| crystal | space group | theory | density of states within about 0.2 eV of the Fermi energy [states/eV per atom] |
|---|---|---|---|
| WS3 | Imma | DFT-PBE | 0.546 |